Simulation summary

crystal & symmetry & case & theory & result \\
\hline
C2H6Mg & #14 & - & mBEEF & direction-averaged hole mass mh (harmonic mean) 2.177 m_e \\
Pt3ZrTeSe7 & #156 & 2 GPa & GFN1-xTB (tight binding) & near-Fermi-level density of states (DOS, window half-width ≈ 0.4 eV) 0.690 states/eV per atom \\